Computed values

Task: estimate the PBE result for B₆P (R-3m).
Answer: E_f -0.30 eV per atom
When it is measured, the formation enthalpy is -129.7 kJ/mol (298 K, from white phosphorus; uncertainty up to 25 kcal/mol; assumed Debye temperature used, vapour equilibrium).

Q: What does PBE+D3(BJ) give for MgMnPCl (R3m) (remark: not the ground state)?
A: The E_f is -0.72 eV per atom.